Relaxed structures from a DFT study of interstitial N near the interface of amorphous HfO2 on amorphous InGaZn4O7

They can include metastable forms and reference structures, such as a clean host or a free molecule. Learned potentials proposed many of the starting structures, and made any amorphous part.

A periodic cell (Ga11Hf40In11NO157Zn44, charge +2, net moment 1 μB), relaxed in HSE06:
264
Lattice="11 0 0 0 11 0 0 0 26.5684" pbc="T T T"
O 4.655 8.606 0.272
O 6.767 8.937 0.52
O 0 7.18 0.593
O 2.963 6.52 0.656
In 1.462 2.43 0.89
O 9.55 9.511 0.919
N 5.739 8.278 1.032
Zn 7.521 6.652 1.096
Zn 0.079 10.736 1.056
Zn 5.446 1.851 1.297
O 6.132 5.345 1.339
O 1.294 4.421 1.441
O 5.283 10.982 1.383
O 1.864 9.929 1.455
Zn 2.647 8.244 1.593
In 7.744 10.515 1.651
Zn 4.417 5.933 2.02
O 10.842 1.492 2.088
Zn 3.433 10.919 2.112
Zn 10.105 7.953 2.209
O 2.691 1.746 2.458
O 5.39 3.099 2.654
Zn 6.934 4.176 2.728
O 8.47 7.05 2.685
O 7.793 1.18 2.843
O 8.894 3.956 2.753
O 3.948 7.631 2.941
Ga 9.301 2.206 2.954
Zn 1.454 5.069 3.201
Zn 5.353 8.732 3.524
O 3.455 5.264 3.643
O 6.992 9.687 3.568
Zn 1.037 1.738 3.71
O 0.152 6.431 3.706
In 3.721 3.13 3.797
O 10.263 9.11 3.953
O 4.151 10.418 3.98
In 9.046 5.634 4.126
Zn 5.996 0.387 4.228
O 1.706 3.438 4.432
O 10.087 1.809 4.642
O 7.077 4.848 4.601
Ga 3.464 6.872 4.718
O 2.167 8.339 4.701
Zn 8.297 8.813 4.724
Ga 0.398 7.887 4.806
Zn 10.255 10.883 4.793
O 1.39 0.263 5.107
O 5.038 2.053 5.069
Ga 2.832 9.998 5.178
O 5.116 7.523 5.41
Zn 6.386 3.354 5.538
O 8.279 7.145 5.675
Zn 1.049 4.642 5.889
O 10.053 4.926 5.871
Zn 6.502 6.167 5.998
O 8.928 10.304 6.109
Zn 9.621 3.032 6.181
O 2.453 6.041 6.231
O 6.114 10.839 6.254
Ga 1.236 1.36 6.637
O 0.089 7.851 6.61
O 7.811 2.393 6.734
Zn 5.408 8.999 6.737
Zn 4.734 1.198 6.767
Ga 7.74 0.48 6.929
O 5.408 4.603 6.883
O 3.432 9.553 6.89
O 0.541 3.009 6.96
In 9.462 6.526 7.346
O 2.895 1.133 7.401
Zn 10.296 9.534 7.439
Zn 3.728 5.252 7.561
Zn 1.921 7.593 7.635
O 0.068 0.356 7.655
O 7.705 5.475 8.047
O 6.341 8.3 8.309
In 6.608 3.666 8.433
O 5.28 2.023 8.467
Ga 2.704 10.464 8.463
O 7.705 0.237 8.73
O 10.76 5.605 8.733
Zn 0.678 3.9 8.754
O 3.452 6.905 8.829
O 9.405 8.376 8.765
O 1.403 9.155 8.754
O 2.65 4.154 8.915
Zn 3.352 2.346 9.188
Ga 0.257 0.937 9.41
Zn 4.652 8.343 9.443
Zn 5.758 0.557 9.633
In 6.784 6.457 9.613
O 4.21 10.245 9.602
O 2.055 0.775 9.803
O 10.706 2.602 9.81
In 7.725 9.343 9.794
O 5.366 4.919 10.012
In 10.954 8.975 10.329
Zn 8.286 1.362 10.417
O 7.382 3.129 10.405
O 10.12 10.899 10.357
In 3.326 5.527 10.471
Ga 10.313 5.949 10.46
O 6.112 8.02 10.819
O 8.468 6.137 10.883
O 4.099 2.09 11.016
O 0.563 7.153 11.046
O 6.937 10.996 11.082
Zn 5.588 3.361 11.359
O 8.963 8.889 11.488
In 3.338 10.995 11.524
Zn 8.461 4.28 11.622
O 10.462 4.576 11.703
Zn 10.79 2.641 11.766
O 1.593 9.832 11.905
O 3.734 6.996 11.974
O 2.342 4.624 12.095
Zn 2.074 7.987 12.162
Zn 9.422 10.65 12.232
O 9.101 1.625 12.283
Zn 2.778 2.681 12.397
Zn 8.327 7.407 12.543
Ga 5.195 7.984 12.528
O 4.73 9.763 12.57
Zn 6.383 10.813 12.931
O 1.045 1.855 12.97
Zn 0.567 5.474 13.082
O 5.159 4.029 13.159
O 3.744 0.965 13.435
O 6.55 7.058 13.394
O 8.2 4.129 13.548
Zn 3.495 5.083 13.659
Zn 1.046 10.892 13.688
O 6.558 1.639 13.773
Ga 8.283 2.3 13.844
O 1.407 7.149 13.764
Zn 6.508 5.114 13.948
O 9.571 6.685 13.879
O 10.208 10.004 13.869
Zn 10.758 8.154 14.322
O 7.168 9.615 14.276
O 2.969 3.206 14.417
O 10.939 4.294 14.641
Zn 4.079 10.28 14.593
Hf 4.825 2.246 14.673
O 4.515 8.227 14.718
O 2.185 9.753 14.881
Hf 1.138 2.71 14.977
O 9.306 1.559 15.175
Hf 9.287 5.288 15.343
O 3.104 5.78 15.436
Hf 2.579 7.741 15.408
Hf 8.742 10.355 15.362
Hf 6.506 7.874 15.503
O 0.973 0.883 15.602
O 7.269 5.926 15.593
O 4.774 0.705 16.007
O 5.115 3.794 16.028
O 8.473 8.375 16.098
O 8.196 3.802 16.233
O 0.644 7.976 16.151
O 7.539 0.486 16.542
O 10.245 10.03 16.614
O 1.827 3.329 16.807
Hf 1.306 10.298 16.857
O 5.386 6.584 17.005
O 5.874 9.117 17.001
Hf 3.386 4.635 17.098
O 9.816 6.056 17.139
Hf 8.735 2.096 17.198
O 2.897 8.789 17.183
Hf 6.584 4.741 17.346
Hf 10.084 8.074 17.44
Hf 5.848 0.078 17.65
O 10.25 3.529 18.041
O 1.934 0.712 18.085
Hf 4.471 7.949 18.164
O 10.138 1.059 18.296
O 7.237 2.874 18.307
O 2.965 6.232 18.289
Hf 0.905 2.319 18.501
O 4.879 4.272 18.485
O 0.305 9.426 18.645
O 7.671 5.855 18.752
O 8.738 8.681 18.908
O 7.481 0.283 19.003
O 4.735 9.891 18.964
O 5.082 1.501 19.21
O 2.317 3.804 19.211
Hf 9.549 5.099 19.163
O 0.326 6.906 19.359
Hf 9.357 10.621 19.551
O 5.606 7.406 19.817
Hf 1.873 5.71 20.026
Hf 4.173 3.235 20.068
Hf 7.647 7.629 20.21
Hf 7.189 1.991 20.266
O 8.634 3.642 20.353
Hf 1.048 8.769 20.357
O 0.614 2.014 20.518
Hf 4.345 10.977 20.549
O 2.761 7.594 20.595
O 2.39 10.306 20.578
O 10.943 4.69 20.707
O 8.957 1.128 20.832
O 9.003 6.403 20.89
O 5.891 3.42 21.091
O 10.867 10.352 21.051
O 3.318 1.671 21.186
O 3.579 5.04 21.151
O 8.37 9.518 21.299
O 6.158 0.522 21.416
Hf 9.981 2.738 21.549
Hf 4.68 7.404 21.646
Hf 1.554 0.718 21.808
O 4.735 9.437 21.874
O 6.736 7.947 22.098
O 10.918 8.013 22.099
O 1.383 6.005 22.312
Hf 10.246 5.891 22.391
Hf 6.687 9.995 22.587
O 7.882 2.568 22.664
O 5.715 5.918 22.698
O 10.824 1.174 22.948
Hf 6.543 4.1 22.917
Hf 9.907 9.89 22.86
O 1.786 3.341 23.035
O 1.573 9.761 23.017
Hf 2.978 4.8 23.096
O 10.304 3.959 23.166
O 3.515 7.206 23.343
O 8.27 5.534 23.385
Hf 1.494 7.762 23.487
O 4.612 3.571 23.599
O 8.275 10.906 23.552
O 2.313 1.022 23.77
O 8.793 8.334 23.862
Hf 7.107 7.105 24.07
O 5.705 0.792 24.256
O 6.038 8.994 24.413
Hf 0.502 2.543 24.479
O 10.998 6.782 24.542
Hf 7.788 1.576 24.587
Hf 3.938 2.003 24.74
O 10.824 9.626 24.779
O 7.147 3.621 24.923
Zn 9.102 4.238 24.86
O 2.484 5.666 24.919
Hf 1.819 10.488 25.007
O 9.535 2.173 25.111
O 5.61 6.23 25.3
O 2.346 8.516 25.263
Hf 3.858 7.122 25.452
O 2.285 2.91 25.622
O 3.657 0.099 25.735
O 10.912 4.2 25.701
Hf 9.822 8.109 25.69
Hf 5.592 10.441 25.843
O 8.225 6.875 25.897
O 0.766 0.869 26.086
Zn 5.867 4.428 26.181
O 7.313 0.474 26.316
O 4.909 2.752 26.304
Hf 1.058 5.633 26.415

A periodic cell (Ga11Hf40In11NO157Zn44, charge +1, net moment 2 μB), relaxed in HSE06:
264
Lattice="11 0 0 0 11 0 0 0 26.5684" pbc="T T T"
O 4.409 8.613 0.148
O 2.954 6.501 0.628
O 10.978 7.171 0.565
In 1.445 2.572 0.819
O 6.819 8.949 0.872
O 9.727 9.53 0.862
Zn 0.187 10.82 1.059
O 6.12 5.541 1.336
Zn 5.911 1.792 1.419
Zn 7.17 7.153 1.382
Zn 2.872 8.381 1.442
O 1.301 4.524 1.467
O 1.882 9.982 1.472
O 5.176 10.97 1.488
In 7.986 10.515 1.574
O 10.865 1.614 1.998
Zn 4.363 6.01 1.971
Zn 3.322 0.11 2.133
Zn 10.177 7.923 2.205
O 7.825 1.444 2.269
O 2.617 1.902 2.441
Zn 5.49 9.22 2.53
O 5.392 3.218 2.584
O 8.88 4.126 2.734
Zn 6.905 4.353 2.722
Ga 9.303 2.371 2.771
O 8.434 7.279 2.844
O 4.251 7.809 2.87
Zn 1.457 5.186 3.225
O 3.443 5.432 3.626
O 7.05 9.972 3.558
Zn 0.992 1.867 3.7
In 3.73 3.224 3.731
O 0.102 6.518 3.671
O 10.281 9.187 3.916
O 4.007 10.583 3.978
In 9.03 5.716 4.164
Zn 5.792 0.264 4.397
O 1.727 3.541 4.436
O 9.975 1.882 4.497
Zn 8.232 8.738 4.501
O 7.068 4.909 4.63
Ga 3.632 7.062 4.604
O 2.201 8.364 4.581
Zn 10.172 10.954 4.733
Ga 0.415 7.962 4.779
O 5.015 2.096 5.039
O 1.301 0.326 5.082
Ga 2.756 10.047 5.152
Zn 6.363 3.389 5.512
O 8.279 7.212 5.695
O 5.054 7.411 5.706
Zn 1.05 4.697 5.923
O 10.045 4.971 5.876
Zn 9.578 3.069 6.101
Zn 6.522 6.169 6.108
O 8.894 10.406 6.09
O 2.379 6.101 6.279
O 6.022 10.871 6.373
Ga 1.202 1.366 6.64
O 0.086 7.944 6.575
O 7.779 2.431 6.724
Zn 4.683 1.329 6.775
Zn 5.362 9.006 6.762
Ga 7.698 0.523 6.934
O 0.474 3.006 6.925
O 5.359 4.531 6.905
O 3.315 9.54 6.869
In 9.464 6.584 7.338
O 2.861 1.154 7.404
Zn 10.199 9.578 7.363
Zn 3.705 5.316 7.5
Zn 1.984 7.662 7.563
O 0.109 0.317 7.69
O 7.63 5.546 7.999
In 6.579 3.686 8.437
O 6.347 8.364 8.363
O 5.251 2.044 8.504
Ga 2.675 10.479 8.461
O 7.713 0.278 8.74
Zn 0.644 3.904 8.725
O 10.683 5.589 8.737
O 9.401 8.408 8.744
O 1.465 9.113 8.822
O 2.611 4.167 8.905
O 3.493 6.915 8.861
Zn 3.325 2.374 9.209
Ga 0.251 0.935 9.429
Zn 4.638 8.373 9.472
Zn 5.751 0.551 9.609
In 6.742 6.48 9.62
O 4.198 10.27 9.593
O 2.049 0.789 9.821
O 10.691 2.602 9.809
In 7.714 9.363 9.792
O 5.355 4.92 10.038
In 10.945 8.958 10.281
Zn 8.266 1.376 10.418
O 7.369 3.143 10.404
O 10.127 10.885 10.374
In 3.307 5.528 10.455
Ga 10.28 5.943 10.467
O 8.433 6.138 10.88
O 6.064 8.009 10.861
O 4.073 2.108 11.039
O 6.915 -0.001 11.079
O 0.523 7.149 11.062
Zn 5.569 3.366 11.362
In 3.33 0.004 11.523
O 8.935 8.883 11.479
Zn 8.429 4.287 11.63
O 10.426 4.573 11.711
Zn 10.77 2.643 11.765
O 1.599 9.832 11.927
O 2.304 4.623 12.08
O 3.705 6.936 12.061
Zn 2.052 7.98 12.158
Zn 9.423 10.636 12.225
O 9.084 1.617 12.279
Zn 2.749 2.692 12.4
Zn 8.296 7.408 12.538
Ga 5.159 7.971 12.564
O 4.708 9.76 12.58
Zn 6.37 10.801 12.925
O 1.021 1.859 12.977
Zn 0.563 5.462 13.07
O 5.145 4.029 13.168
O 3.718 0.965 13.448
O 6.534 7.048 13.414
O 8.183 4.12 13.557
Zn 3.485 5.128 13.622
Zn 1.043 10.889 13.684
O 6.539 1.632 13.769
Ga 8.264 2.289 13.839
O 1.381 7.144 13.766
O 9.539 6.681 13.881
O 10.198 9.998 13.871
Zn 6.492 5.105 13.967
Zn 10.734 8.144 14.312
O 7.159 9.61 14.276
O 2.956 3.223 14.409
O 10.931 4.29 14.642
Zn 4.066 10.283 14.594
Hf 4.807 2.253 14.666
O 4.503 8.222 14.715
O 2.175 9.755 14.893
Hf 1.135 2.712 14.984
O 9.288 1.548 15.17
Hf 9.278 5.281 15.342
O 3.093 5.781 15.437
Hf 2.562 7.738 15.402
Hf 8.732 10.353 15.359
Hf 6.501 7.863 15.503
O 0.957 0.882 15.604
O 7.263 5.915 15.607
O 4.768 0.706 16.004
O 5.106 3.788 16.034
O 0.626 7.976 16.145
O 8.463 8.368 16.096
O 8.191 3.792 16.238
O 7.534 0.479 16.549
O 10.225 10.027 16.624
O 1.829 3.326 16.815
Hf 1.288 10.288 16.854
O 5.375 6.567 17.004
O 5.864 9.109 16.989
Hf 3.383 4.643 17.103
O 9.811 6.045 17.137
Hf 8.73 2.091 17.201
O 2.881 8.764 17.183
Hf 6.584 4.726 17.36
Hf 10.066 8.057 17.434
Hf 5.839 0.075 17.645
O 1.921 0.7 18.078
O 10.246 3.522 18.05
Hf 4.466 7.935 18.155
O 10.128 1.048 18.299
O 7.234 2.851 18.314
O 2.966 6.218 18.324
Hf 0.897 2.307 18.513
O 4.873 4.262 18.491
O 0.293 9.393 18.642
O 7.67 5.824 18.758
O 8.728 8.654 18.911
O 4.714 9.879 18.937
O 7.472 0.252 19.012
O 5.079 1.483 19.194
O 2.303 3.786 19.229
Hf 9.541 5.087 19.185
O 0.305 6.865 19.383
Hf 9.348 10.6 19.54
O 5.615 7.428 19.814
Hf 4.174 3.218 20.072
Hf 1.849 5.665 20.071
Hf 7.19 1.961 20.284
Hf 7.647 7.652 20.258
O 8.639 3.604 20.359
Hf 1.03 8.741 20.363
O 0.601 1.981 20.518
O 2.371 10.286 20.538
Hf 4.326 10.957 20.522
O 2.732 7.563 20.63
O 10.923 4.66 20.735
O 8.961 1.085 20.843
O 8.966 6.382 20.94
O 10.865 10.326 21.042
O 5.887 3.382 21.093
O 3.307 1.649 21.151
O 3.565 5.001 21.187
O 8.377 9.466 21.314
O 6.13 0.502 21.411
Hf 9.978 2.705 21.571
Hf 4.638 7.381 21.623
Hf 1.569 0.688 21.81
O 4.681 9.431 21.864
O 6.681 7.998 22.135
O 10.893 7.991 22.118
O 1.382 5.946 22.315
Hf 10.232 5.859 22.439
O 7.868 2.514 22.643
O 5.755 5.877 22.595
Hf 6.536 10.064 22.722
Hf 9.856 9.886 22.8
O 10.827 1.102 22.939
Hf 6.547 4.034 22.939
O 1.728 3.266 22.964
O 1.661 9.709 22.988
Hf 2.95 4.688 23.137
O 10.282 3.927 23.196
O 3.564 7.245 23.343
O 8.262 5.508 23.451
Hf 1.531 7.714 23.459
O 8.262 10.864 23.546
O 4.617 3.489 23.602
O 2.37 0.996 23.752
Hf 7.002 7.049 23.94
O 8.708 8.268 24.043
O 5.746 0.555 24.203
Hf 0.577 2.439 24.475
O 10.969 6.747 24.524
O 5.957 8.842 24.482
Hf 7.761 1.492 24.646
O 10.825 9.664 24.704
Hf 4.08 1.895 24.839
O 7.132 3.517 24.9
Zn 9.163 4.078 24.89
O 2.487 5.677 24.867
Hf 1.888 10.445 24.978
O 9.548 2.094 25.103
O 5.646 6.129 25.238
O 2.181 8.419 25.262
Hf 3.931 7.184 25.455
O 2.45 2.86 25.588
O 3.695 0.022 25.726
O 0.119 4.045 25.729
Hf 9.938 8.213 25.663
O 0.837 0.869 26.022
Hf 5.569 10.166 26.047
Zn 5.925 4.391 26.245
N 8.325 6.586 26.195
O 7.296 0.356 26.293
O 5.141 2.588 26.359
O 8.662 5.437 26.444
Hf 1.102 5.674 26.39

A periodic cell (Ga11Hf40In11NO157Zn44, net moment 1 μB), relaxed in HSE06:
264
Lattice="11 0 0 0 11 0 0 0 26.5684" pbc="T T T"
O 4.419 8.634 0.114
O 2.966 6.519 0.621
O 0.001 7.201 0.569
In 1.433 2.611 0.806
O 6.819 8.991 0.861
O 9.73 9.541 0.876
Zn 0.18 10.836 1.039
Zn 7.345 7.144 1.187
O 6.157 5.573 1.316
Zn 5.904 1.822 1.42
Zn 2.863 8.416 1.368
O 5.172 0.002 1.475
O 1.344 4.558 1.497
O 1.88 10.012 1.468
In 8.001 10.549 1.548
Zn 4.4 6.033 1.935
O 10.863 1.636 1.993
Zn 3.326 0.132 2.131
Zn 10.185 7.95 2.201
O 7.817 1.468 2.264
O 2.609 1.926 2.438
Zn 5.55 9.218 2.443
O 5.388 3.256 2.587
O 8.879 4.14 2.743
Zn 6.907 4.399 2.704
Ga 9.301 2.387 2.763
O 8.44 7.29 2.826
O 4.266 7.861 2.804
Zn 1.482 5.222 3.255
O 7.059 9.989 3.546
O 3.465 5.492 3.634
Zn 0.992 1.885 3.695
In 3.724 3.247 3.725
O 0.106 6.525 3.695
O 10.293 9.19 3.931
O 3.988 10.603 3.977
In 9.024 5.729 4.152
Zn 5.78 0.25 4.386
O 1.732 3.56 4.449
Zn 8.216 8.706 4.436
O 9.967 1.889 4.49
Ga 3.716 7.169 4.489
O 7.053 4.92 4.629
O 2.219 8.363 4.622
Zn 10.157 10.959 4.722
Ga 0.423 7.963 4.8
O 4.996 2.103 5.037
O 1.293 0.341 5.088
Ga 2.751 10.071 5.163
Zn 6.335 3.403 5.498
O 8.257 7.224 5.69
O 5.053 7.443 5.692
Zn 0.996 4.669 5.946
O 10 4.964 5.879
Zn 9.542 3.063 6.09
Zn 6.505 6.177 6.1
O 8.901 10.452 6.108
O 2.251 6.035 6.44
O 6.02 10.885 6.367
O 0.046 7.949 6.586
Ga 1.187 1.362 6.653
O 7.752 2.446 6.735
Zn 4.658 1.321 6.768
Zn 5.353 9.028 6.776
Ga 7.681 0.539 6.942
O 0.419 2.981 6.94
O 5.347 4.547 6.912
O 3.356 9.626 6.87
In 9.441 6.579 7.333
O 2.843 1.195 7.434
Zn 10.16 9.579 7.361
Zn 3.676 5.286 7.511
O 0.152 0.27 7.72
Zn 1.878 7.547 7.663
O 7.622 5.546 8.01
In 6.574 3.679 8.431
O 6.334 8.363 8.372
O 5.249 2.035 8.501
Ga 2.664 10.465 8.463
O 7.706 0.274 8.748
Zn 0.637 3.902 8.73
O 10.679 5.597 8.74
O 9.389 8.406 8.756
O 1.488 9.065 8.848
O 2.598 4.141 8.946
O 3.5 6.89 8.903
Zn 3.319 2.352 9.214
Ga 0.253 0.924 9.446
Zn 4.623 8.364 9.483
Zn 5.741 0.546 9.613
In 6.727 6.471 9.63
O 4.194 10.261 9.602
O 2.045 0.755 9.843
O 10.689 2.59 9.815
In 7.701 9.354 9.802
O 5.359 4.899 10.052
In 10.941 8.951 10.288
Zn 8.259 1.363 10.427
O 7.369 3.13 10.403
O 10.124 10.875 10.387
In 3.314 5.501 10.478
Ga 10.268 5.936 10.472
O 8.423 6.128 10.888
O 6.053 7.995 10.874
O 4.075 2.087 11.044
O 0.51 7.14 11.074
O 6.905 10.99 11.086
Zn 5.572 3.343 11.368
O 8.925 8.874 11.488
In 3.328 10.982 11.532
Zn 8.421 4.275 11.634
O 10.419 4.563 11.712
Zn 10.763 2.633 11.772
O 1.596 9.807 11.937
O 2.294 4.603 12.094
O 3.705 6.908 12.093
Zn 2.049 7.956 12.169
Zn 9.418 10.623 12.238
O 9.078 1.603 12.288
Zn 2.746 2.672 12.403
Zn 8.295 7.398 12.552
Ga 5.157 7.952 12.586
O 4.707 9.742 12.59
Zn 6.369 10.785 12.935
O 1.016 1.839 12.973
Zn 0.553 5.449 13.078
O 5.141 4.012 13.17
O 6.537 7.031 13.427
O 3.714 0.944 13.453
O 8.176 4.104 13.557
Zn 3.481 5.112 13.63
Zn 1.044 10.866 13.692
O 6.536 1.618 13.776
O 1.381 7.125 13.779
Ga 8.263 2.275 13.854
O 9.543 6.663 13.886
O 10.198 9.976 13.876
Zn 6.486 5.087 13.975
Zn 10.738 8.125 14.332
O 7.163 9.594 14.28
O 2.949 3.201 14.408
O 10.923 4.269 14.64
Zn 4.067 10.266 14.606
Hf 4.802 2.236 14.673
O 4.509 8.206 14.723
O 2.178 9.728 14.896
Hf 1.128 2.691 14.984
O 9.295 1.529 15.176
Hf 9.275 5.264 15.352
O 3.093 5.761 15.441
Hf 2.568 7.718 15.42
Hf 8.735 10.329 15.37
Hf 6.501 7.845 15.525
O 0.968 0.857 15.595
O 7.262 5.896 15.614
O 4.767 0.691 16.012
O 5.097 3.771 16.031
O 8.467 8.348 16.104
O 8.189 3.767 16.23
O 0.637 7.949 16.159
O 7.533 0.463 16.546
O 10.241 10 16.62
O 1.818 3.308 16.808
Hf 1.299 10.277 16.865
O 5.378 6.567 17.008
O 5.867 9.1 17.003
Hf 3.373 4.622 17.112
O 9.816 6.032 17.137
Hf 8.728 2.071 17.211
O 2.89 8.764 17.19
Hf 6.584 4.706 17.365
Hf 10.083 8.042 17.456
Hf 5.842 0.066 17.66
O 10.242 3.507 18.044
O 1.926 0.698 18.079
Hf 4.466 7.92 18.179
O 10.14 1.03 18.288
O 7.232 2.844 18.314
O 2.969 6.213 18.309
Hf 0.891 2.3 18.518
O 4.869 4.248 18.486
O 0.307 9.393 18.65
O 7.668 5.795 18.738
O 8.733 8.661 18.905
O 7.484 0.261 19.006
O 4.723 9.871 18.957
O 5.081 1.472 19.198
O 2.304 3.79 19.209
Hf 9.534 5.08 19.184
O 0.318 6.869 19.362
Hf 9.359 10.595 19.556
O 5.628 7.416 19.82
Hf 4.17 3.213 20.077
Hf 1.853 5.668 20.072
Hf 7.198 1.96 20.297
Hf 7.655 7.675 20.275
O 8.646 3.611 20.354
Hf 1.048 8.741 20.372
O 0.601 1.988 20.521
Hf 4.34 10.956 20.543
O 2.759 7.562 20.598
O 2.384 10.284 20.558
O 10.925 4.663 20.737
O 8.979 1.101 20.829
O 8.992 6.397 20.892
O 10.87 10.322 21.049
O 5.891 3.392 21.073
O 3.308 1.648 21.151
O 3.558 4.981 21.178
O 8.371 9.486 21.296
O 6.149 0.499 21.416
Hf 9.977 2.718 21.59
Hf 4.668 7.39 21.648
Hf 1.564 0.692 21.816
O 4.705 9.437 21.884
O 6.705 7.979 22.13
O 10.907 7.979 22.102
O 1.392 5.955 22.305
Hf 10.223 5.867 22.427
O 7.876 2.525 22.61
O 5.708 5.884 22.635
Hf 6.586 10.038 22.716
Hf 9.877 9.871 22.839
O 10.829 1.127 22.943
Hf 6.551 4.058 22.917
O 1.73 3.279 22.963
O 1.612 9.715 22.998
Hf 2.961 4.694 23.137
O 10.287 3.947 23.223
O 8.242 5.509 23.332
O 3.544 7.284 23.338
Hf 1.512 7.709 23.478
O 8.286 10.899 23.526
O 4.609 3.477 23.574
O 2.369 0.996 23.745
O 8.752 8.321 23.926
Hf 7.063 7.036 24.017
O 5.759 0.559 24.202
Hf 0.581 2.458 24.477
O 10.952 6.732 24.52
O 6.009 8.852 24.48
Hf 7.767 1.522 24.624
O 10.803 9.651 24.741
Hf 4.093 1.899 24.832
O 7.104 3.526 24.855
Zn 9.162 4.139 24.934
O 2.471 5.699 24.857
Hf 1.871 10.453 24.982
O 9.542 2.146 25.103
O 5.609 6.121 25.238
O 2.171 8.432 25.272
Hf 3.932 7.196 25.435
O 2.475 2.855 25.584
O 3.693 0.024 25.71
Hf 9.882 8.151 25.665
O 0.185 4.017 25.789
O 0.828 0.886 26.016
N 8.233 6.68 25.984
Hf 5.584 10.192 26.024
Zn 5.949 4.408 26.24
O 7.313 0.387 26.275
O 8.763 5.511 26.292
O 5.153 2.603 26.354
Hf 1.111 5.688 26.409
